First-principles data

interfacial W_Ni in NiSi(001)/Si(001), 1.12×10¹⁴ atoms/cm² by DFT (r2SCAN) (remark: a lone dopant may differ; an idealized interface; this method failed its lab check) => electron SBH 0.60 eV, p-type Schottky barrier height 0.18 eV
NbO contact on InAs(100) by r2SCAN with HSE06 band edges (remark: this method failed its lab check) => Schottky barrier Φn -0.37 eV, Schottky barrier Φp 0.62 eV
La2Si2O7(001) with a Ta2N(0001) overlayer by r2SCAN+rVV10 with HSE06 band edges (remark: this method failed a lab check: a barrier's change between two metals on one substrate) => Schottky barrier Φn 2.52 eV, Schottky barrier Φp 4.42 eV
La2O2Se(0001) with a Ru(0001) overlayer by r2SCAN+rVV10 with HSE06 band edges (remark: this method failed a lab check: a barrier's change between two metals on one substrate) => Schottky barrier Φn 1.50 eV, Schottky barrier Φp 1.77 eV
Cr3Ge contact on SiGe(100) by r2SCAN with HSE06 band edges => Schottky barrier Φn 0.68 eV, Schottky barrier Φp 0.35 eV
Ge2Sb2Te5(0001) with an YAg(110) overlayer by r2SCAN+rVV10 with HSE06 band edges (remark: this method failed a lab check: a barrier's change between two metals on one substrate) => Schottky barrier Φn -0.21 eV, Schottky barrier Φp 0.54 eV
monolayer HfSe2 on MoSi2(110) by r2SCAN+rVV10 with HSE06 band edges (remark: this method failed a lab check: a barrier's change between two contacts, against spectra) => Schottky barrier Φn 0.221 eV, Schottky barrier Φp 0.915 eV
TiSb2 contact on InAs(100) by r2SCAN with HSE06 band edges (remark: this method failed its lab check) => Schottky barrier Φn -0.41 eV, Schottky barrier Φp 0.66 eV
ZnWO4(010) with a W5Si3(100) overlayer by r2SCAN+rVV10 with HSE06 band edges (remark: this method failed a lab check: a barrier's change between two metals on one substrate) => Schottky barrier Φn 0.33 eV, Schottky barrier Φp 4.01 eV
P-6m2 MoP(10-10) on P213 RuSi(100) by r2SCAN+rVV10 with HSE06 band edges (remark: this method failed a lab check: a barrier's change between two metals on one substrate) => Schottky barrier Φn 0.40 eV, Schottky barrier Φp 0.30 eV
Rb2TeCl6(100) with a LaBi(100) overlayer by r2SCAN+rVV10 with HSE06 band edges (remark: this method failed a lab check: a barrier's change between two metals on one substrate) => Schottky barrier Φn 0.65 eV, Schottky barrier Φp 2.43 eV
LaRh2 contact on 6H-SiC(000-1) by r2SCAN with HSE06 band edges (remark: this method failed its lab check) => Schottky barrier Φn 1.00 eV, Schottky barrier Φp 1.91 eV